Simulation summary

| Formula | System | Functional | Remark | Result |
|---|---|---|---|---|
| single chromium adatom on a bare AlN(10-10) surface | - | r²SCAN+rVV10 | - | shortest adatom–N bond length at the global-minimum site 1.96 angstrom; had at the global-minimum site (zero at the clean surface's outermost atom) 1.75 angstrom; Bader charge at the preferred adsorption site 0.34 e; magnitude of the Hirshfeld atomic spin population N↑ − N↓ of the adatom at the minimum-energy site 4.15 μ_B |
| reaction Ru(chd)(CO)3* → Ru(CO)3* + chd* on Al-terminated RuAl(100) precovered with 16.1 H per nm² | 1.61 nm² cell, chd: 1,3-cyclohexadiene | harmonic transition-state theory on r²SCAN+rVV10//rev-vdW-DF2 | the same calculation in rev-vdW-DF2 missed its lab check on clean surfaces' barriers; a lower path may have been missed; only an estimate, as no saddle converged; may be too fast, as any rise to the separated fragments isn't counted | log10 of the rate constant of the forward reaction in s⁻¹ at 200 °C 0.4; log10 of the rate constant of the forward reaction in s⁻¹ at 300 °C 2.9; log10 of the rate constant of the forward reaction in s⁻¹ at 400 °C 4.6; log10(reaction probability per collision from the gas) at 300 °C, site blocking by the layer ignored -0.1 |